First-principles data

[DD-PBE0 on HSE06 geometries] GaAs, point defect Cr_Ga, charge 0, spin 3/2, about C3v symmetry, nucleus: Ga with 4 As at 2.44 to 2.46 Å, 3.97 Å from the atom with the most spin, mean of 3 alike: spin density integrated over the atom's Voronoi cell = 0.005 electrons
[r²SCAN on HSE06 geometries] 4H-SiC, point defect Tc_Si, 4H polytype, charge 0, spin 1/2, on the quasi-cubic site of Si, about C1 symmetry, nucleus: Si with 4 C at 1.87 to 1.89 Å, 3.1 Å from the atom with the most spin: spin density integrated over the atom's Voronoi cell = 0.010 electrons
[r²SCAN on HSE06 geometries] monoclinic HfO2 [P21/c], (Nb_Hf + Vac_O) complex, charge 0, spin 1/2, on the O site with 4 Hf at a mean 2.20 Å, about C1 symmetry, nucleus: Hf with 6 O at 2.02 to 2.26 Å, 3.33 Å from the atom with the most spin: spin density integrated over the atom's Voronoi cell = 0.001 electrons
[PBEsol on HSE06 geometries] zinc-blende InP [F-43m], N on P's site next to P on In's site, charge +1, spin 1/2, about C3v symmetry, nucleus: In with 4 P at 2.54 to 2.61 Å, 7.05 Å from the atom with the most spin, mean of 3 alike (remark: this charge is never the stable one): spin density integrated over the atom's Voronoi cell = 0.006 electrons
[HSE06] Ge, (Bi_Ge + P_Ge) complex, at the measured lattice, charge +1, spin 1/2, about Cs symmetry, nucleus: Bi with 3 Ge at 2.70 Å and 1 P at 2.76 Å, part of the defect, 2.76 Å from the atom with the most spin (remark: this charge is never the stable one): spin density integrated over the atom's Voronoi cell = 0.126 electrons, l = 0 projected spin population in the atom's PAW sphere = 0.063 electrons, integrated p spin density inside the atomic PAW sphere = 0.031 electrons, d-projected spin magnetization within the atom's PAW sphere = 0.003 electrons
[r²SCAN on HSE06 geometries] α-Al2O3 [R-3c], (Y_Al + O_i) complex, charge -1, spin 1/2, about C1 symmetry, nucleus: Y with 7 O at 2.09 to 2.30 Å, part of the defect, 3.87 Å from the atom with the most spin (remark: this charge is never the stable one): spin density integrated over the atom's Voronoi cell = 0.013 electrons
[PBEsol on HSE06 geometries] Si, (As_Si + Se_Si) complex, charge 0, spin 1/2, about C3v symmetry, nucleus: Si with 4 Si at 2.36 Å, 4.46 Å from the atom with the most spin, mean of 3 alike (remark: probably depends on the cell's size): spin density integrated over the atom's Voronoi cell = 0.002 electrons
[DD-PBE0 on HSE06 geometries] GaP, (Zn_Ga + Vac_P) complex, charge +1, spin 1/2, about C3v symmetry, nucleus: P with 4 Ga at 2.32 to 2.39 Å, 2.32 Å from the atom with the most spin, mean of 6 alike (remark: this charge is never the stable one): spin density integrated over the atom's Voronoi cell = 0.014 electrons
[DD-PBE0 on HSE06 geometries] GaN, (Cd_Ga + Li_i) complex, charge +1, spin 1/2, about Cs symmetry, nucleus: Cd with 4 N at 2.10 to 2.21 Å and 1 Li at 2.40 Å, part of the defect, 2.19 Å from the atom with the most spin: spin density integrated over the atom's Voronoi cell = 0.035 electrons
[r²SCAN on HSE06 geometries] monoclinic ZrO2, (Ga_Zr + Vac_O) complex, charge 0, spin 1/2, on the O site with 3 Zr at a mean 2.09 Å, about C1 symmetry, nucleus: Zr with 6 O at 2.04 to 2.26 Å, with the most spin (remark: this charge is never the stable one): spin density integrated over the atom's Voronoi cell = 0.287 electrons
[PBEsol on HSE06 geometries] α-quartz SiO2 [P3221], (F_O + Hf_Si) complex, charge 0, spin 1/2, about C1 symmetry, nucleus: F with 1 Hf at 1.99 Å and 1 Si at 2.18 Å, part of the defect, 2.18 Å from the atom with the most spin (remark: this charge is never the stable one): spin density integrated over the atom's Voronoi cell = 0.133 electrons
[HSE06] zinc-blende SiGe, point defect Ag_Si, an ordered alloy, charge -2, spin 1/2, about C1 symmetry, nucleus: Ge with 3 Si at 2.36 to 2.40 Å and 1 Ag at 2.46 Å, 3.93 Å from the atom with the most spin: spin density integrated over the atom's Voronoi cell = 0.093 electrons, l = 0 projected spin population in the atom's PAW sphere = 0.010 electrons, integrated p spin density inside the atomic PAW sphere = 0.045 electrons, d-projected spin magnetization within the atom's PAW sphere = 0.001 electrons